crystal  space group  case  theory  result
Ag3PS4  P-43m  -  PBEsol  bulk modulus 66 GPa
Ta2W3Co4  P-3m1  -  PET-OMat-S (machine-learned potential)  elastic stiffness constant C44 32.48 GPa; Poisson's ratio (Hill) 0.405; polycrystalline P-wave velocity 4.398 km/s; isotropic aggregate VS 1.755 km/s; Debye temperature ΘD from the average sound velocity 243.2 K
Rb2HgSnSe4  I-42m  on the lattice of K2HgSnSe4  HSE06  calculated band gap 2.49 eV
ZrVS2Se2  P-6m2  -  rVV10  elastic stiffness constant C13 16.30 GPa; elastic stiffness constant C33 49.15 GPa; elastic stiffness constant C44 3.86 GPa; largest single-site spin moment (m_max) 1.092 μB; Poisson's ratio (Hill) 0.342